DFT results

clean W(110), reaction Mo(CO)6 → Mo(CO)5* + CO* at a full inhibitor layer of 3-hexyne (bound by hexyne → C6H9* + ½ H2; 3.4 per nm²), 1.48 nm² periodic slab, gas held at 10 Pa; transition-state theory on r2SCAN+rVV10 (remark: not checked against measurements; a structure isn't fully relaxed; from a constrained structure, not a true saddle; other bonds change too; the product can fall back, so it assumes a further step that takes 1 s; with estimated vibrations); log10 of the net rate per site in s⁻¹, ignoring competing reactions (150 °C) -20.8; log10 of the net rate per site in s⁻¹, ignoring competing reactions (250 °C) -19.0; log10 of the net rate per site in s⁻¹, ignoring competing reactions (350 °C) -18.4
amorphous SiO2 film surface with an areal OH density of 4.1/nm², reaction O-H* + MoO2Cl2 → O-MoO2Cl* + HCl at a full inhibitor layer of (3-aminopropyl)triethoxysilane (bound by APTES + H* → SiC7H18NO2* + C2H6O; 1.4 per nm²), less one molecule per cell,, 1.45 nm² periodic slab, gas held at 10 Pa; transition-state theory on HSE06-D3(BJ)//r2SCAN+rVV10 (remark: not checked against measurements; one patch of a glass that a learned potential made; the slab has a lower form; with estimated vibrations); log10 of the net rate per site in s⁻¹, ignoring competing reactions (250 °C) -1.5; log10 of the net rate per site in s⁻¹, ignoring competing reactions (400 °C) -1.3; log10 of the net rate per site in s⁻¹, ignoring competing reactions (550 °C) -1.2
amorphous HfO2 film surface with an areal OH density of 6.7/nm², reaction HexSH → C6H13S* + H* (by S-H scission; HexSH = hexanethiol), 1.19 nm² periodic slab, gas held at 10 Pa; transition-state theory on optB88-vdW//r2SCAN+rVV10 (remark: r2SCAN+rVV10 missed its lab check on sticking probabilities; one patch of a glass that a learned potential made; other bonds change too; the product can fall back, so it assumes a further step that takes 1 s; with estimated vibrations); log10 of the net rate per site in s⁻¹, ignoring competing reactions (150 °C) -4.7; log10 of the net rate per site in s⁻¹, ignoring competing reactions (250 °C) -5.6; log10 of the net rate per site in s⁻¹, ignoring competing reactions (350 °C) -7.0; log10 of the net rate per site in s⁻¹, ignoring competing reactions (450 °C) -8.1
bare Ru(0001), reaction Hf(NMe2)4 → Hf(NMe2)3* + NMe2* (Hf(NMe2)4 = tetrakis(dimethylamido)hafnium) at a full inhibitor layer of 1-hexyne (bound by BuCCH → C6H9* + ½ H2; 6.3 per nm²), 1.57 nm² cell, gas at 10 Pa; transition-state theory on optB88-vdW//r2SCAN+rVV10 (remark: not checked against measurements; a structure isn't fully relaxed; a surface atom is drawn up, over an unknown barrier; from a constrained structure, not a true saddle; the final products' energy is unknown; with estimated vibrations); log10 of the net rate per site in s⁻¹, ignoring competing reactions (150 °C) -96.3; log10 of the net rate per site in s⁻¹, ignoring competing reactions (250 °C) -79.2; log10 of the net rate per site in s⁻¹, ignoring competing reactions (350 °C) -67.5
amorphous Al2O3 film surface with an areal OH density of 7.2/nm², reaction [C6H5N]H* + MoCp2H2 → [C6H5N]MoH(C5H5)2* + H2 (MoCp2H2 = bis(cyclopentadienyl)dihydridomolybdenum) at a full inhibitor layer of aniline (bound by aniline + OH* → C6H6N* + H2O; 4.5 per nm²), 1.11 nm² periodic slab, gas held at 10 Pa; transition-state theory on HSE06-D3(BJ)//r2SCAN+rVV10 (remark: not checked against measurements; from a constrained structure, not a true saddle; one patch of a glass that a learned potential made; the final products' energy is unknown; the slab has a lower form; with estimated vibrations); log10 of the net rate per site in s⁻¹, ignoring competing reactions (150 °C) -73.0; log10 of the net rate per site in s⁻¹, ignoring competing reactions (250 °C) -59.2; log10 of the net rate per site in s⁻¹, ignoring competing reactions (350 °C) -49.9
amorphous Si3N4 with surface densities of 4.3 NH2 and 4.3 NH per nm², reaction Ru(tmm)(CO)3 → Ru(tmm)(CO)2* + CO (Ru(tmm)(CO)3 = tricarbonyl(trimethylenemethane)ruthenium) at a full inhibitor layer of CF3COOH (bound by CF3COOH + NH2* → C2O2F3* + NH3; 3.4 per nm²), 1.16 nm² periodic slab, gas held at 10 Pa; transition-state theory on r2SCAN+rVV10 (remark: not checked against measurements; its edge-sharing tetrahedra may be unusually reactive; one patch of a glass that a learned potential made; the slab has a lower form; with estimated vibrations); log10 of the net rate per site in s⁻¹, ignoring competing reactions (150 °C) -20.2; log10 of the net rate per site in s⁻¹, ignoring competing reactions (250 °C) -16.3; log10 of the net rate per site in s⁻¹, ignoring competing reactions (350 °C) -13.7
pristine TiN(100), reaction Ru(dmbd)(CO)3 → Ru(CO)3* + dmbd* (Ru(dmbd)(CO)3 = tricarbonyl(2,3-dimethylbutadiene)ruthenium) at a full inhibitor layer of acetic acid (bound by AcOH → C2H3O2* + ½ H2; 5.6 per nm²), 1.78 nm² periodic slab, gas held at 10 Pa; transition-state theory on r2SCAN+rVV10 (remark: not checked against measurements; from a constrained structure, not a true saddle; its electronic state is in doubt; the final products' energy is unknown; with estimated vibrations); log10 of the net rate per site in s⁻¹, ignoring competing reactions (150 °C) -49.4; log10 of the net rate per site in s⁻¹, ignoring competing reactions (250 °C) -40.6; log10 of the net rate per site in s⁻¹, ignoring competing reactions (350 °C) -34.6
amorphous Ta2O5 film surface with an areal OH density of 4.7/nm², reaction [C4H9O3P]H* + Hf(NMe2)4 → [C4H9O3P]Hf(NMe2)3* + HNMe2 (Hf(NMe2)4 = tetrakis(dimethylamido)hafnium) at a full inhibitor layer of butylphosphonic acid (bound by BuPO3H2 + OH* → PC4H10O3* + H2O; 4.7 per nm²), less one molecule per cell,, 1.27 nm² periodic slab, gas held at 10 Pa; transition-state theory on HSE06-D3(BJ)//r2SCAN+rVV10 (remark: not checked against measurements; one patch of a glass that a learned potential made; the reference layer relaxed to a lower form; the slab has a lower form; with estimated vibrations); log10 of the net rate per site in s⁻¹, ignoring competing reactions (150 °C) 4.1; log10 of the net rate per site in s⁻¹, ignoring competing reactions (250 °C) 3.4; log10 of the net rate per site in s⁻¹, ignoring competing reactions (350 °C) 2.2
Si(110), with one H on each top Si atom, reaction Si-H* + SiH3Cl → Si-SiH2Cl* + H2, 1.25 nm² cell, gas at 10 Pa; transition-state theory on ωB97M-V//r2SCAN+rVV10 (remark: r2SCAN+rVV10 missed its lab check on sticking probabilities; with estimated vibrations); log10 of the net rate per site in s⁻¹, ignoring competing reactions (150 °C) -26.2; log10 of the net rate per site in s⁻¹, ignoring competing reactions (250 °C) -20.9; log10 of the net rate per site in s⁻¹, ignoring competing reactions (350 °C) -17.4; log10 of the net rate per site in s⁻¹, ignoring competing reactions (450 °C) -14.8
clean Cu(111), reaction AlMe3 → C3H8Al* + H* (by C-H scission; AlMe3 = trimethylaluminium) at a full inhibitor layer of butanethiol (bound by BuSH → C4H9S* + ½ H2; 6.1 per nm²), less one molecule per cell,, 1.48 nm² periodic slab, gas held at 10 Pa; transition-state theory on r2SCAN+rVV10 (remark: not checked against measurements; an unconfirmed saddle; assumes that the H is carried off; with estimated vibrations); log10 of the net rate per site in s⁻¹, ignoring competing reactions (150 °C) -6.2; log10 of the net rate per site in s⁻¹, ignoring competing reactions (250 °C) -5.1; log10 of the net rate per site in s⁻¹, ignoring competing reactions (350 °C) -4.3
clean Mo(110), reaction [C4H9S]* + MoO2(acac)2 → acac* + [C4H9S]MoO2(acac) (MoO2(acac)2 = bis(acetylacetonato)dioxomolybdenum) at a full inhibitor layer of butanethiol (bound by BuSH → C4H9S* + ½ H2; 5.9 per nm²), less one molecule per cell,, 1.54 nm² periodic slab, gas held at 10 Pa; transition-state theory on optB88-vdW//r2SCAN+rVV10 (remark: not checked against measurements; from a constrained structure, not a true saddle; the separated products may be too high; with estimated vibrations); log10 of the net rate per site in s⁻¹, ignoring competing reactions (150 °C) -25.0; log10 of the net rate per site in s⁻¹, ignoring competing reactions (250 °C) -21.2; log10 of the net rate per site in s⁻¹, ignoring competing reactions (350 °C) -18.6
monoclinic ZrO2(-111), hydroxylated (4.5 bridging OH per nm²), reaction Ru(tmm)(CO)3 → Ru(tmm)(CO)2* + CO (Ru(tmm)(CO)3 = tricarbonyl(trimethylenemethane)ruthenium) at a full inhibitor layer of butanethiol (bound by BuSH + OH* → C4H9S* + H2O; 3.0 per nm²), less one molecule per cell,, 1.33 nm² periodic slab, gas held at 10 Pa; transition-state theory on rev-vdW-DF2//r2SCAN+rVV10 (remark: not checked against measurements; from a constrained structure, not a true saddle; other bonds change too; the constraint may raise the top; with estimated vibrations); log10 of the net rate per site in s⁻¹, ignoring competing reactions (150 °C) -16.1; log10 of the net rate per site in s⁻¹, ignoring competing reactions (250 °C) -13.2; log10 of the net rate per site in s⁻¹, ignoring competing reactions (350 °C) -11.2